KRu4O8 (I4/m); r2SCAN; unscreened intraband plasma energy 1.29 eV; smallest principal Drude plasma energy ħω_p 0.38 eV; energy of the lowest-lying plasmon 10.65 eV; solar absorptance of an opaque sample 69 %; daylight transmittance of a 10 nm film 64 %; spectral width of the hyperbolic regime 0.00 eV
TaSeBr (C2/m); r²SCAN+rVV10; unscreened intraband plasma energy 1.69 eV; smallest principal Drude plasma energy ħω_p 0.95 eV; energy of the lowest-lying plasmon 1.56 eV; above-plasmon transparency window width 0.00 eV; solar absorptance of an opaque sample 71 %; daylight transmittance of a 10 nm film 66 %
monoclinic yttrium dicarbide (C2/m); r2SCAN; unscreened intraband plasma energy 3.07 eV; smallest principal Drude plasma energy ħω_p 1.92 eV; energy of the lowest-lying plasmon 11.05 eV; solar absorptance of an opaque sample 58 %; daylight transmittance of a 10 nm film 45 %; spectral width of the hyperbolic regime 0.00 eV
ZrTi2Ni9 (R3m); r2SCAN; unscreened intraband plasma energy 2.21 eV; smallest principal Drude plasma energy ħω_p 2.09 eV; energy of the lowest-lying plasmon 15.16 eV; solar absorptance of an opaque sample 38 %; daylight transmittance of a 10 nm film 9 %; spectral width of the hyperbolic regime 0.00 eV
Sc3RhGa2AlSn2 (Amm2); r2SCAN; unscreened intraband plasma energy 2.93 eV; energy of the lowest-lying plasmon 14.93 eV; solar absorptance of an opaque sample 49 %; daylight transmittance of a 10 nm film 22 %; spectral width of the hyperbolic regime 0.00 eV; absorptive part ε2 of the interband dielectric function averaged from 800 to 2500 nm 18
tetragonal AuCuPdTi (I4̄m2); r2SCAN; unscreened intraband plasma energy 4.04 eV; smallest principal Drude plasma energy ħω_p 2.63 eV; energy of the lowest-lying plasmon 11.16 eV; solar absorptance of an opaque sample 45 %; daylight transmittance of a 10 nm film 18 %; spectral width of the hyperbolic regime 0.00 eV
tetragonal ZnVTi₂ (P4/mmm); r2SCAN; unscreened intraband plasma energy 1.98 eV; smallest principal Drude plasma energy ħω_p 1.67 eV; energy of the lowest-lying plasmon 16.33 eV; solar absorptance of an opaque sample 46 %; daylight transmittance of a 10 nm film 24 %; spectral width of the hyperbolic regime 0.00 eV
tetragonal ZnRh₃Mo₂ (P4/mmm); r2SCAN; unscreened intraband plasma energy 6.40 eV; smallest principal Drude plasma energy ħω_p 5.81 eV; energy of the lowest-lying plasmon 10.69 eV; Q_LSP (−ε′/ε″) at 633 nm 0.07; solar absorptance of an opaque sample 33 %; daylight transmittance of a 10 nm film 11 %
Hf3C2 (Fddd); r2SCAN; unscreened intraband plasma energy 2.82 eV; smallest principal Drude plasma energy ħω_p 2.45 eV; energy of the lowest-lying plasmon 20.29 eV; solar absorptance of an opaque sample 51 %; daylight transmittance of a 10 nm film 32 %; spectral width of the hyperbolic regime 0.00 eV
hexagonal InPd₆Te₂ (P6̄2m); r2SCAN; unscreened intraband plasma energy 3.50 eV; smallest principal Drude plasma energy ħω_p 3.13 eV; Q_LSP (−ε′/ε″) at 633 nm 0.25; solar absorptance of an opaque sample 42 %; daylight transmittance of a 10 nm film 23 %; spectral width of the hyperbolic regime 0.00 eV
hexagonal Fe₃MnZr₂ (P6₃/mmc); r2SCAN; unscreened intraband plasma energy 2.54 eV; smallest principal Drude plasma energy ħω_p 2.47 eV; energy of the lowest-lying plasmon 9.24 eV; solar absorptance of an opaque sample 41 %; daylight transmittance of a 10 nm film 17 %; spectral width of the hyperbolic regime 0.00 eV
Rh3InSnSe2 (R-3m); r2SCAN; unscreened intraband plasma energy 1.74 eV; smallest principal Drude plasma energy ħω_p 1.67 eV; energy of the lowest-lying plasmon 14.50 eV; solar absorptance of an opaque sample 49 %; daylight transmittance of a 10 nm film 32 %; spectral width of the hyperbolic regime 0.00 eV
monoclinic Bi₂GaIn₈ (C2/m); r2SCAN; unscreened intraband plasma energy 5.23 eV; smallest principal Drude plasma energy ħω_p 4.60 eV; energy of the lowest-lying plasmon 11.26 eV; Q_LSP (−ε′/ε″) at 633 nm 1.1; solar absorptance of an opaque sample 19 %; daylight transmittance of a 10 nm film 14 %
tetragonal Cu₂RhHf (I4/mmm); r2SCAN; unscreened intraband plasma energy 4.91 eV; smallest principal Drude plasma energy ħω_p 4.15 eV; energy of the lowest-lying plasmon 14.04 eV; solar absorptance of an opaque sample 50 %; daylight transmittance of a 10 nm film 19 %; spectral width of the hyperbolic regime 0.00 eV
Li2Sr3In (P-3m1); r2SCAN; unscreened intraband plasma energy 2.10 eV; smallest principal Drude plasma energy ħω_p 2.03 eV; energy of the lowest-lying plasmon 9.05 eV; Q_LSP (−ε′/ε″) at 633 nm 0.18; solar absorptance of an opaque sample 41 %; daylight transmittance of a 10 nm film 42 %
trigonal Rh₂CrO₆ (P3̄1m); r2SCAN; unscreened intraband plasma energy 1.54 eV; energy of the lowest-lying plasmon 10.26 eV; solar absorptance of an opaque sample 64 %; daylight transmittance of a 10 nm film 52 %; spectral width of the hyperbolic regime 0.00 eV; absorptive part ε2 of the interband dielectric function averaged from 800 to 2500 nm 16